{"compound": "orthorhombic SrNi2Ir", "space_group": "Pmmn, #59", "method": "r2SCAN", "V_zz(Ir) [×10²¹ V/m²]": -12.7, "asymmetry parameter η of the Ir EFG tensor": 0.46, "Ir quadrupolar coupling constant C_Q (absolute value) [MHz]": 250, "highest Ir NQR frequency [MHz]": 129}
{"compound": "Sr2ZnMoO6", "space_group": "I4/m", "method": "GW (G₀W₀@r²SCAN)", "computed smallest direct gap [eV]": 3.97, "QP renormalization factor Z_VBM": 0.74, "quasiparticle residue at the bottom of the conduction band": 0.77, "computed smallest direct gap including spin–orbit coupling (SOC) [eV]": 3.97}
{"compound": "tetragonal RaFeAsO", "space_group": "P4/nmm, #129", "method": "r2SCAN", "magnetic polarization J [T]": 0.036, "spin polarization ratio at the Fermi level [%]": -69}
{"compound": "Mg2Al2Se5", "space_group": "P-3m1", "system": "Mn on Mg's site, in the growth that favours it most", "method": "r²SCAN+rVV10 with HSE06 band edges", "ΔE_f(q = +3) with the Fermi energy at the VBM [eV]": -0.10, "ΔE_f(q = +2) with the Fermi energy at the VBM [eV]": -0.66, "ΔE_f(q = +1) with the Fermi energy at the VBM [eV]": -0.45, "ΔE_f(q = 0) with the Fermi energy at the VBM [eV]": 0.11}